Calculations on BaSnBi2(001) in Cmcm (film thickness 9.0 Å) with r2SCAN meta-GGA yield a surface energy of 0.28 J/m^2.

With GGA-PBEsol, we obtain for V4SiSb2 in C2/c a density of electronic states g(E) within roughly 0.4 eV on either side of the Fermi level of 0.844 states/eV per atom.

Calculations on Bi_Sb (4-fold site) in La2Ni4GeSb3 in P-4m2 (site fraction 1/12) with DFT-LDA yield a density of electronic states g(E) within roughly 0.4 eV on either side of the Fermi level of 0.548 states/eV per atom.

With DFT-LDA, we obtain for a slab cut parallel to the (100) plane of Rh2AgSn2 (≈11-Å-thick layer with the outermost Rh substituted by Ir, indices in the ordered crystal's lattice basis) a work function Φ of 4.79 eV.

Calculations on P substituting for Se (site 5 of 8) in ZrSn4S2Se8 in P3m1 (1 in 24) with r2SCAN+D3(BJ) yield a substitutional energy of 2.08 eV.

With r2SCAN meta-GGA, we obtain for Al_Sn (site 1 of 4) in ordered Sn0.25Si0.25Ge0.5 in P3m1 (site fraction 1/12) a unit cell dimension a of 4.087 Å, a unit-cell parameter c of 27.25 Å, a mean dopant-site bond length (CN = 4) of 2.451 Å and a relative change in mean atomic volume of -1.039 %.

With rev-vdW-DF2, we obtain for Ac4SiGeI4 in P2/m (remark: doubtful) a CBM effective mass of 0.32 m_e.

Calculations on KBaVF6 in P3m1 with HISS (remark: doubtful) yield a calculated largest gap near EF of 5.223 eV.

Calculations on TiHf2TaSe8 in P2/m with r2SCAN+D3(BJ) yield a density of electronic states g(E) within roughly 0.4 eV on either side of the Fermi level of 0.331 states/eV per atom, a shear modulus (VRH average) of 26.97 GPa, a Young's modulus (Voigt–Reuss–Hill average) of 65.16 GPa and a Hill-averaged Poisson ratio of 0.208.

With DFT-LDA, we obtain for V_Zn[0] in CaZnSi in P63/mmc (54-atom supercell, referenced to the pure elements) (remark: doubtful: it includes the strain energy of another functional's geometry) a ΔEf of 1.53 eV.

Calculations on YRhAu2 in I4/mmm with r2SCAN+SOC yield a cell volume per atom of 18.1 Å³/atom.

Calculations on ScPtGe in Pnma with r2SCAN meta-GGA yield a heat of formation of -1.16 eV/atom.

Calculations on Pd7Ag2(10-10) in P-31m (film thickness 8.3 Å) with HSE06 hybrid DFT yield a density of electronic states g(E) within roughly 0.2 eV on either side of the Fermi level of 0.869 states/eV per atom.

Calculations on the (110) surface of Ta5Fe in P4/mmm (4.5 Å film) with EAM (force field) yield a surface energy of 2.03 J/m^2.

With HSE12, we obtain for a slab cut parallel to the (100) plane of KMnF3 (thickness of about 9 Å, with substitution of the outermost F by Br) a total magnetic moment per atom of 1.00 Bohr magnetons per atom.

With LAK, we obtain for Te_Br in LiBr in P42/mnm (site fraction 1/16) a total magnetization of the cell of 1 μB and a max. atomic spin moment ms of 0.448 μB.

With r2SCAN meta-GGA, we obtain for V_Co[0] in YHfCo4 in F-43m (24-atom supercell, referenced to the pure elements) a ΔEf of 2.12 eV.

Calculations on Sb substituting for W (site 4 of 4) in W2SSe3 in P3m1 (1 in 12) with GGA-PBEsol yield a calculated occupied-unoccupied gap of 0.000 eV.

With PET-OMAD-S (machine-learned potential), we obtain for SnSiGe2C in Cm a cell volume per atom of 19.0 Å³/atom.

Calculations on V_Sr[0] (next to 4 Rh and 4 Si) in Sr2Rh2GeSi in P4mm (24 atoms/cell) with r2SCAN meta-GGA yield a density of electronic states g(E) within roughly 0.4 eV on either side of the Fermi level of 0.508 states/eV per atom.

Calculations on the (100) surface of YCoRuGe2 in I-4m2 (6.1 Å film) with rev-vdW-DF2 yield a work function Φ of 4.51 eV.

With PET-MAD-S 1.6 (machine-learned potential), we obtain for S_At in Fr2LiYAt6 in Fm-3m (site fraction 1/24) a substitutional energy of 0.77 eV.

With r2SCAN meta-GGA, we obtain for Se_Sb in U2SbN2 in P-3m1 (site fraction 1/6) a substitutional energy of -1.85 eV.

With GGA-PBEsol, we obtain for N_O (next to 1 Sc and 2 Ta) in ScTaO4 in P21/c (site fraction 1/24) a total magnetization of the cell of 1 μB and a max. atomic spin moment ms of 0.447 μB.